{"formula": "amorphous Si3N4 film surface with NH2 and NH site densities of 4.3 and 4.3 nm⁻², respectively", "case": "reaction N-H* + Ru(dmpd)2 → N-Ru(dmpd)* + Hdmpd (Ru(dmpd)2 = bis(2,4-dimethylpentadienyl)ruthenium) at a full inhibitor layer of acetic acid (bound by AcOH + NH2* → C2H3O2* + NH3; 4.3 per nm²), less one molecule per cell,, 1.16 nm² surface unit cell", "xc": "optB88-vdW//r2SCAN+rVV10", "remark": "not checked against measurements; its edge-sharing tetrahedra may be unusually reactive; one patch of a glass that a learned potential made; the slab has a lower form", "net reaction energy with reactants and products at infinite separation [eV]": 0.94}
{"formula": "Al-substituted C54-TiSi2(131) (one Ti site, 4.6 Å below the Si/Ti-terminated surface)", "case": "crystal axes a, b, c in order of increasing length", "xc": "r2SCAN+rVV10 on rescaled rev-vdW-DF2 geometries", "remark": "the same calculation in rev-vdW-DF2 missed its lab check on pure metals", "substitutional energy of Al at the Ti site (μ_Al and μ_Ti from the pure solids) [eV]": 2.84}
{"formula": "gas-phase reaction Si(CH2tBu)(OMe)3 → Si(OMe)3 + CH2tBu", "xc": "CCSD(T)//PBE0-D3(BJ)", "enthalpy of bond dissociation at 298 K [kJ mol⁻¹]": 394.3}
{"formula": "oxygen vacancy (V_O) close to the interface between amorphous SiO2 and amorphous InGaZnO4 (model 2)", "case": "d = 1.8 Å from interface 2 into a-SiO2, first shell 1 In / 1 Si", "xc": "HISS", "remark": "one site in one model; a metastable level in HSE06; the same calculation in HSE06 missed its lab check", "thermodynamic transition level ε(+1/0) relative to the valence band maximum of amorphous InGaZnO4 [eV]": 2.89}
{"formula": "NiAl", "sg": "Pm-3m", "case": "Ge on Al's site at the antiphase boundary on (110), with a shift of 1/2[1-11], after sliding sideways from the ideal structure", "xc": "DFT (r2SCAN)", "remark": "not checked against measurements", "segregation energy at the site closest to the fault plane (negative = bound) [eV]": -0.306}
{"formula": "In2O3 in the amorphous state", "case": "O atom (bonded to 3 In; 3.82 Å from the defect) at an O vacancy (charge 0; the missing O was bonded to 3 In; nearest metals In at 1.7 Å, In at 2.1 Å, In at 2.3 Å, In at 3.3 Å and In at 4.0 Å)", "xc": "DFT (r2SCAN)", "remark": "such values missed their lab check; a learned potential made the glass; the structure isn't a minimum in HSE06; it may ionize in a larger cell", "C_Q(¹⁷O) [MHz]": 3.61, "asymmetry parameter of the nuclear quadrupole interaction": 0.32}
{"formula": "substitutional F on the O site in amorphous In-Zn-O (In:Zn = 1:3)", "case": "site: O, original coordination: 4 Zn (1.96, 1.96, 2.00, 2.05 Å)", "xc": "HSE06 (relaxed in HSE06)", "remark": "a learned potential made the glass; not checked against measurements; one site in one model", "V_O filling energy per ½F2 (charge 0 vacant, +1 occupied, ε_F at the CBM, negative if energy is released) [eV]": -4.84, "V_O filling energy per ½F2 (charge +2 vacant, +1 occupied, ε_F at the CBM, negative if energy is released) [eV]": -4.90}
{"formula": "cobalt disilicide (CoSi2)", "case": "close-packed B-type step (triangular microfacet) on the (111) surface, structure: fluorite (C1), reconstruction: none, terrace termination: full Si-Co-Si layer, step height: one layer, vicinal surface: (110), terrace width: 4.3 Å, edge termination: third lowest in PBEsol energy at mid-range μ, least coordinated atom: Co (CN 4), Si deficiency relative to bulk and terraces: 1 per period", "xc": "r2SCAN+rVV10 on rescaled PBEsol geometries", "remark": "such dipoles came out smaller than the few measured ones", "dipole moment per step-edge period μ_step (positive for a work function decrease) [D]": 0.412}
{"formula": "α-cristobalite SiO2(101) surface with 4.9 single silanol groups per nm²", "case": "band of the bend of OH bonded to Si (the 3rd highest in wavenumber of 3 such; 2 modes per cell) at the reacting site after the step Hf-O-H* + ZrCl4 → Hf-O-ZrCl3* + HCl (earlier: HfCl4 binds at O-H and loses Cl as HCl, then H2O replaces the grafted group's Cl with OH, releasing HCl (three times)), 1.6 nm² supercell", "xc": "r2SCAN+rVV10", "remark": "not checked against measurements; the product may have lower forms; less sure, as it couples to atoms that were held", "absolute IR intensity A per cell (E-field perpendicular to the surface) [km/mol]": 81}
{"formula": "InGaZnO4 in the amorphous state", "case": "O atom (bonded to 3 In and 1 Zn at 2.02 to 2.27 Å), undefected host, quenched structure no. 2", "xc": "LAK on r2SCAN geometries", "remark": "such values missed their lab check; a learned potential made the glass", "C_Q(¹⁷O) [MHz]": 0.66}
{"formula": "amorphous In-Ga-Zn oxide (In:Ga:Zn = 5:1:3)", "case": "O atom (neighbours Zn at 1.98 Å (which has 4 O), Zn at 2.02 Å (5 O), In at 2.14 Å (6 O), In at 2.28 Å (5 O); 2.56 Å from the defect) at interstitial H (charge -1; as H on metal; nearest metals In at 1.8 Å, Zn at 1.9 Å, In at 2.7 Å, Zn at 2.8 Å and Zn at 3.6 Å)", "xc": "HSE06 ΔSCF on r2SCAN geometries", "remark": "not checked against measurements; a learned potential made the glass; usually not the lowest form at this charge; without the cell's charged background, about 0.2 eV higher per unit of positive charge", "ΔBE(O 1s) relative to the O mean in the defect-free film [eV]": -0.70}
{"formula": "[SnF3(OH)2(H2O)]− in water", "case": "geometry: octahedral, multiplicity: 1", "xc": "B3LYP-D4/C-PCM with 12 explicit outer waters", "mean Sn–F bond distance [Å]": 2.036, "mean Sn–O(hydroxido) bond length [Å]": 2.024, "mean tin–oxygen distance for inner-sphere water ligands [Å]": 2.160, "number of hydrogen bonds donated to outer-sphere water molecules": 4, "count of accepted hydrogen bonds from outer-sphere water": 8}
{"formula": "bare W(110) surface relative to amorphous SiO2 with 4.1 OH nm⁻²", "case": "initial uptake of tris(dimethylamino)silane with no inhibitor, p_precursor = 10 Pa", "xc": "transition-state theory on rev-vdW-DF2//r2SCAN+rVV10 (no better than guessing on published processes)", "remark": "this method missed its lab check on sticking probabilities; first steps on ideal surfaces, not a film's selectivity; one patch of a glass that a learned potential made; the slab has a lower form; this approach missed its lab check on selectivity; uptake on W(110) may be too high", "log10 of the W(110)/SiO2 uptake rate ratio at 150 °C": 2.9, "log10 of the W(110)/SiO2 uptake rate ratio at 250 °C": 3.8, "log10 of the W(110)/SiO2 uptake rate ratio at 350 °C": 4.4}
{"formula": "gas-phase ion-pair dissociation e⁻ + TeF3 → TeF2⁺ + F⁻ + e⁻", "xc": "B2GP-PLYP-D3(BJ)//ωB97X-D3(BJ)", "remark": "not checked against measurements", "thermochemical threshold at 0 K [eV]": 9.07}
{"formula": "the reaction MoCp(CO)2(NO)(g) + 4 H2O(g) → Mo(s) + 7 CO(g) + 13/2 H2(g) + 1/2 N2(g)", "xc": "optB88-vdW//rev-vdW-DF2", "remark": "this method missed its lab check, putting depositions too far uphill", "electronic energy of reaction [eV]": 7.77, "ΔG at 200 °C with each gas at 1 bar [eV]": 0.35, "ΔG at 300 °C with each gas at 1 bar [eV]": -0.87, "ΔG at 400 °C with each gas at 1 bar [eV]": -2.10}
{"formula": "a-InGaZnO (In:Ga:Zn = 3:1:1)", "case": "O atom (bonded to 3 In at 2.06 to 2.15 Å) (the lower in coupling of 2 such), undefected host, quenched structure no. 1", "xc": "r2SCAN with semicore states", "remark": "such values missed their lab check; a learned potential made the glass", "C_Q(¹⁷O) [MHz]": -3.01}
{"formula": "orthorhombic iridium monosilicide (IrSi)", "sg": "Pnma", "case": "(110) slab, outer planes as cut: Si/Si/Ir2/Si at depths of 0.0/0.4/0.9/1.4 Å, axes: 5.6 × 3.3 × 6.3 Å", "xc": "optB88-vdW//rev-vdW-DF2", "remark": "not checked against measurements", "specific surface energy (at mid-range chemical potentials) [J/m^2]": 1.88}
{"formula": "gaseous AsO(OH)2", "case": "name: dihydroxooxoarsenic", "xc": "ωB97M-V//ωB97X-D3(BJ)", "O 2p component of the MO hosting the attached electron after geometry relaxation of the anion [%]": 73, "As 4p component of the MO hosting the attached electron after geometry relaxation of the anion [%]": 11, "As 4s component of the MO hosting the attached electron after geometry relaxation of the anion [%]": 9, "r_rms (added-electron orbital, anion at its optimized geometry) [Å]": 1.7}
{"formula": "the reaction Rh(CH2CHCH2)3* → Rh(CH2CHCH2)2(CH2CHCH)* + H* on Al/Rh-terminated RhAl(110)", "xc": "harmonic transition-state theory on RPBE//rev-vdW-DF2", "remark": "the barrier may be too low, as DFT didn't follow the whole path; the reactant is unbound in this method, so this means little", "base-10 logarithm of the forward reaction rate constant in s⁻¹ at 200 °C": 6.4, "base-10 logarithm of the forward reaction rate constant in s⁻¹ at 300 °C": 7.6, "base-10 logarithm of the forward reaction rate constant in s⁻¹ at 400 °C": 8.4}
{"formula": "a (110) superlattice of rock-salt MgO and CaO", "case": "1 and 1 cation planes in turn, stress-free, space group P4/mmm, pseudocubic axes a ≤ b", "xc": "r2SCAN+rVV10", "remark": "not checked against measurements", "unit cell parameter a [Å]": 4.541, "unit cell parameter b [Å]": 4.541, "c lattice parameter [Å]": 4.534, "volume per formula unit [Å³]": 23.38}
{"formula": "a-In-Ga-O (cation ratio In:Ga = 1:1)", "case": "O atom (bonded to 1 In and 2 Ga; 2.89 Å from the defect) at interstitial H (charge +1; as a hydroxyl; nearest metals Ga at 2.3 Å, Ga at 2.3 Å, Ga at 2.5 Å, Ga at 2.9 Å and In at 3.2 Å)", "xc": "LAK on r2SCAN geometries", "remark": "such values missed their lab check; a learned potential made the glass", "C_Q(¹⁷O) [MHz]": 5.03}
{"formula": "the gas-phase dissociative electron attachment e⁻ + AlH2(SMe) → AlH(SMe)⁻ + H", "xc": "B2GP-PLYP-D3(BJ)//ωB97X-D3(BJ)", "remark": "not checked against measurements", "thermochemical threshold at 0 K [eV]": 2.07}
{"formula": "gas-phase dissociative electron attachment e⁻ + SiH2(OSiMe3) → SiH2 + OSiMe3⁻", "xc": "PBE0-D3(BJ)//ωB97X-D3(BJ)", "remark": "not checked against measurements", "thermochemical threshold at 0 K [eV]": 1.80}
{"formula": "Hf on W's site in free-standing monolayer 2H-WS2", "xc": "rev-vdW-DF2", "remark": "such values missed their lab check", "acceptor level (0/-) above E_v [eV]": 0.64, "acceptor level (0/-) below E_c [eV]": 1.22, "defect level ε(0/-1) with respect to the vacuum level [eV]": -5.29, "double acceptor level (-/2-) above E_v [eV]": 1.68, "double acceptor level (-/2-) below E_c [eV]": 0.19, "defect level ε(-1/-2) with respect to the vacuum level [eV]": -4.25}
{"formula": "free-standing (0001) film of 4 cation layers cut from layered hexagonal (P63/mmc) AlN", "case": "indexed with a = 3.3 Å, b = 3.3 Å, c = 4.1 Å, no adsorbates", "xc": "r2SCAN+rVV10", "remark": "not checked against measurements", "specific surface energy (mean of both faces) [J/m^2]": 1.17, "E − E_bulk(wurtzite, P63mc) [meV per cation]": 554.4, "energy of the crystal that it was cut from relative to the bulk wurtzite (P63mc) phase [meV per cation]": 211.8, "absolute difference in E_vac between the top and bottom surfaces [eV]": 0.00}
{"formula": "H/Si0.5Ge0.5(100)-(2×1) with two H per dimer (one on each atom)", "case": "band of the bend of GeH bonded to Ge and two Si (2 modes per cell) at the reacting site before the step Si-H* + HfCl4 → Si-HfCl3* + HCl, 1.2 nm² supercell", "xc": "rev-vdW-DF2", "remark": "not checked against measurements; one random arrangement of the alloy", "absolute IR intensity A per cell (E-field perpendicular to the surface) [km/mol]": 0.3}
{"formula": "gaseous Mo(allyl)3", "case": "name: tris(allyl)molybdenum", "xc": "ωB97M-V//ωB97X-D3(BJ)", "remark": "not checked against measurements; a ground state's spin is unsure", "AIE [eV]": 6.38}
{"formula": "amorphous In-Ga-Zn oxide (In:Ga:Zn = 2:1:1)", "case": "Zn atom (bonded to 4 O; 3.99 Å from the defect) at an O vacancy holding two H (charge +2; as one H on metal and a hydroxyl; the missing O was bonded to 4 In; nearest metals In at 2.0 Å, In at 2.3 Å, In at 2.4 Å, In at 2.7 Å and In at 3.6 Å)", "xc": "DFT (r2SCAN)", "remark": "such values missed their lab check; a learned potential made the glass", "zinc-67 quadrupolar coupling C_Q [MHz]": 18.0, "asymmetry parameter of the nuclear quadrupole interaction": 0.66}
{"formula": "Si3N4 on the polar faces of Al0.25Ga0.75N", "case": "N atom (bonded to 1 Si at 1.84 Å, 1 Al at 1.91 Å and 2 Ga at 1.98 to 2.06 Å; 5.1 Å from the defect's centre; 0.7 Å into the Al0.25Ga0.75N from the interface at the N face (000-1) of Al0.25Ga0.75N) at an N vacancy (charge +3; 1.8 Å into the amorphous Si3N4 from the interface at the N face (000-1) of Al0.25Ga0.75N) in a stack", "xc": "HSE06 ΔSCF", "remark": "atoms' shifts narrowly missed their lab check; one small model of the interface", "N 1s CLS vs. the same atom with the defect absent [eV]": 2.76}
{"formula": "gaseous Al(EtCp)Me⁻", "case": "singlet, rearranged, anion of: (ethylcyclopentadienyl)(methyl)aluminium", "xc": "ωB97X-D3(BJ)", "Hirshfeld charge on Al [e]": 0.00}
{"formula": "gaseous Ru(CO)3", "case": "name: tricarbonylruthenium", "xc": "PBE0-D3(BJ)//ωB97X-D3(BJ)", "electronic energy of the triplet state with respect to the singlet state [eV]": 0.33}
{"formula": "aqueous oxidation of the Si-Si bond of Si(OSiH3)(SiH3)2-SiH3 (a cluster model of silicon under its native oxide) by H2O2", "case": "with 3 extra water molecules treated explicitly, 1 mol L⁻¹ etchant, oxidation via a multistep mechanism", "xc": "PBE0-D3(BJ)/SMD//B3LYP-D4", "remark": "this method missed its lab check", "Gibbs free energy of the reactant complex relative to the separated reactants at 25 °C [kJ mol⁻¹]": 28.6, "ΔG(INT) vs. separated reactants (adduct, 25 °C) [kJ mol⁻¹]": 84.6, "G(TS2) − G(separated reactants) for Si–O bond making, Si–Si and O–O bond breaking and H transfer at 25 °C [kJ mol⁻¹]": 93.7, "ΔG_PC relative to isolated reactants (T = 25 °C) [kJ mol⁻¹]": -465.3}